Computed values

With rev-vdW-DF2, we obtain for trigonal HfSn2Se6 (space group P-3m1) (lattice fixed to that of HfPt2Se6) a mean distance to the nearest neighbour of 2.673 Å and a mean distance from the Sn site to its 6 nearest neighbours of 2.685 Å.

With PBEsol, we obtain for orthorhombic V3RuCo2Si3 (space group Imm2) (-2.4% biaxial strain parallel to (001)) a volume of 13.5 Å³ per atom.

Calculations on rhombohedral Na2BiSbO6 (space group R3) (+1% biaxial strain parallel to (0001)) with PBE yield an electron effective mass of 0.42 electron masses.

With mBJ, we obtain for BaSrZr2O6 (space group Cmcm) (+0.8% biaxial strain in the (001) plane) a computed band gap of 4.33 eV.